DFT results

With PBE, we obtain for a sheet of Pb₃GeSSe₂Te a mixing energy relative to isostructural Pb₄SSe₂Te and Ge₄SSe₂Te sheets of -4.494 meV atom⁻¹.